Formula	Space group	System	Theory	Remark	Result
YCuZnAl2	I4mm	neutral Y interstitial, 25-atom cell, from the pure elements	BLYP	doubtful: it includes the strain energy of another functional's geometry	E_form 5.25 eV
Pt2CuZn	R-3m, no. 166	-	r2SCAN+SOC	-	D(E) averaged from about 0.4 eV below to about 0.4 eV above E_F 0.462 states/eV per atom